Calculated properties

We ran DFT-PBEsol on Ru3Pt (Imm2, No. 44) (on the lattice of Ru3Ni) and found that its density of states within about 0.2 eV of the Fermi level is 0.942 states/eV per atom, its mean Fermi velocity is 4.351 10⁵ m/s, its shear modulus (Hill average) is 207.2 GPa, its Young's modulus (Hill average) is 543.4 GPa, its Poisson's ratio (Hill average) is 0.311 and its longitudinal speed of sound in a polycrystal is 6.816 km/s.
When MgGeSbAs (Ama2, No. 40) (C2 order with 58% unlike pairs) is calculated with MACE-MPA-0 (machine-learned potential), the transverse speed of sound in a polycrystal is 1.537 km/s and the elastic Debye temperature is 168.5 K.
When ScSF (Pmmn, No. 59) is calculated with r²SCAN+D3(BJ), the energy of formation is -3.06 eV/atom.
We ran DFT (r2SCAN) on InGaSb2 (R3m) and found that its calculated band gap is 0.00 eV. In experiments on Ga0.5In0.5Sb (alloy, F-43m), the band gap is 0.43 eV.